We ran PET-OMat-S (machine-learned potential) on Au on the Pt site in Pt2PdSi4 [R-3m, rhombohedral] (1 out of 8) and found that its energy of substitution is 1.79 eV.

When a neutral vanadium-on-W antisite defect in W2VSnS8 [Imm2, orthorhombic] (24 atoms/cell) is calculated with vdW-DF-cx, the DOS near EF (about ±0.4 eV) is 0.369 states/eV per atom, the spin polarization P close to the Fermi level is 17.17 %, the net μ_spin per cell is 2.123 μ_B and the largest on-site spin moment is 1.085 μ_B.

When a neutral S-on-Te antisite defect in ordered In0.75Ga0.25Te0.25S0.75 [Pm, monoclinic] (32 atoms/cell) is calculated with TM, the calculated largest energy gap near the Fermi level is 1.426 eV and the calculated energy of the lowest unoccupied state relative to the highest occupied state is 1.426 eV.

We ran r2SCAN+rVV10 on a neutral Sn-on-Br antisite defect (2-fold site) in stannous bromide [P63/m, hexagonal] (36-atom supercell, Sn-rich conditions) and found that its E_form is 2.13 eV.

We ran DFT-r2SCAN on SrCo2P4 [I4/mmm] and found that its atomic volume is 16.4 Å³ per atom.

When LiSn3BiTe5 [R3m] is calculated with DFT-PBEsol, the atomic volume is 30.3 Å³ per atom.

When the SrAu3(11-20) surface [R-3m, rhombohedral] (9.3 Å slab) is calculated with vdW-DF3-opt1 (remark: doubtful), the work function φ is 4.44 eV.

When the CuO2Br(11-20) surface [R-3m, rhombohedral] (9.4 Å slab) is calculated with HISS, the DOS near EF (about ±0.2 eV) is 0.076 states/eV per atom, the spin polarization P close to the Fermi level is 43.70 % and the largest on-site spin moment is 1.022 μ_B.

When AgAuCd4Ga2O8 [C2, monoclinic] is calculated with TPSS (remark: doubtful: it includes the strain energy of another functional's geometry), the ΔHf is -0.98 eV/atom.

We ran rev-vdW-DF2 on LaRuGe3 [I4mm, tetragonal] and found that its DOS near EF (about ±0.4 eV) is 0.404 states/eV per atom.

We ran MACE-MPA-0 (machine-learned potential) on ordered FeCo2Si0.5Ge1.5 [Pmm2, orthorhombic] and found that its speed of sound (shear waves, polycrystal) is 2.940 km s⁻¹ and its Debye temperature (elastic) is 421.2 K.

When a neutral Pt vacancy in Zr3Pt4Sb4 [I-42m] (33-atom cell, from the pure elements) is calculated with DFT-r2SCAN, the E_form is 2.41 eV.